crystal, space group, case, lab value, theory, result
LiCl, P63mc, -1.6% biaxial strain in the (0001) plane, "unstrained LiCl (NaCl structure, Fm-3m): band gap = 9.4 eV", GW (G0W0@LDA), theoretical band gap 8.97 eV
tetragonal ordered Sc0.5Ga0.5N, P4/mmm, -, -, PBEsol, density 5.682 g/cm³; mean distance to the nearest neighbour 2.179 Å
orthorhombic ordered CrHf0.5Zr0.5N2, Cmmm, -, -, SCAN, magnetic moment 0.73 μB/atom
trigonal GaAlNAs, P3m1, uniaxial strain ∥ [0001]: +1.5%, -, r2SCAN, density of states within about 0.2 eV of the Fermi level 0.099 states/eV per atom
trigonal Hf2ZrMoN4, P3m1, -, -, PET-OMat-S (machine-learned potential), formation energy -1.16 eV/atom
Li2CuMn3O8, R3m, -, -, PBEsol, magnetic moment 0.57 μB/atom
cubic FeSb3, Im-3, sheared by +3% between the [110] and [001] axes, -, PBEsol, magnetic moment 0.24 μB/atom
weberite-type Y3TaO7, C222_1, +2% axial strain along [010] at fixed cross-section, -, optB88-vdW, hole mass (harmonic mean over directions) 1.834 m_e
tetragonal ordered Hf0.5Zr0.5O2, I4_1/a, -, -, MACE-MPA-0 (machine-learned potential), volume 11.5 Å³/atom
hexagonal BAs, P6_3/mmc, -, -, rev-vdW-DF2, lowest optical phonon at the zone centre (negative if imaginary) 31.44 cm⁻¹
2H-SiC, P6_3mc, "+2% biaxial strain parallel to (11-20), zero out-of-plane strain", "unstrained SiC (3C, F-43m): smallest direct gap = 6.0 eV (298 K)", HSE06@PBE, theoretical smallest direct gap 5.003 eV
SrSnO3, Pm-3m, on the lattice of SrTiO3, "unstrained SrSnO3 (perovskite, Pnma): optical gap = 4.06 eV", LDA, theoretical band gap 3.24 eV
Hf3Si3N8, P-6, -, -, MACE-MPA-0 (machine-learned potential), volume 13.4 Å³/atom
orthorhombic B4P2AsSb, Pmm2, uniaxial strain ∥ [001]: +1%, -, GFN1-xTB (tight binding), theoretical smallest direct gap 1.182 eV
monoclinic Sn3CdSe4, C2/m, -, -, vdW-DF-C09, volume 26.4 Å³/atom
hexagonal diamond Sn, P63/mmc, -, -, PBEsol, lowest optical phonon at the zone centre (negative if imaginary) 24.98 cm⁻¹
BiSbS3, -, sheet, -, HSE06@PBE, ionization potential 6.29 eV
trigonal InGa2BAs4, P3m1, -, -, MACE-MPA-0 (machine-learned potential), volume 22.8 Å³/atom
cubic LaFeO3, Pm-3m, at 2 gigapascals, "LaFeO3 (orthorhombic perovskite, Pnma) at ambient pressure: saturation moment per atom = 0.0088 μB (single crystal, in a saturating field, weak ferromagnetic moment of canted antiferromagnet)", SCAN, magnetic moment 0.82 μB/atom
h-ScN, -, -, "ScN (rock-salt, Fm-3m): smallest direct gap = 2.1 eV", r2SCAN0, theoretical smallest direct gap 3.332 eV
rhombohedral ordered Sn0.25Si0.25Ge0.5, R3m, uniaxial strain ∥ [0001]: -2.4%, -, LDA, density of states within about 0.2 eV of the Fermi level 0.072 states/eV per atom
CdSn2GeO4, Cm, on the lattice of MgSn2GeO4, -, HSE06@PBE, theoretical band gap 1.62 eV
hexagonal WTaSe2Te2, P-6m2, -, -, r2SCAN, theoretical band gap 0.00 eV
rhombohedral Hf2ZrGeO8, R3m, -, -, r2SCAN+D3(BJ), hole mass (harmonic mean over directions) 1.104 m_e